Calculated properties

With r²SCAN molecular dynamics, we obtain for a recoiling N atom in Si2N2O (sinoite structure, axes c < b < a, bonded to 3 Si, 200-atom cell at 0 K, kicked along [-0.82 0.89 1], 38° from pointing at a bonded neighbour, on a line that passes 1.0 Å from the O atom 2.5 Å ahead, one trajectory after a recoil of 20.6 eV) an O–Si distance of closest approach in the simulation cell of 1.52 angstrom and a closest approach between any two silicon atoms in the cell of 2.39 angstrom.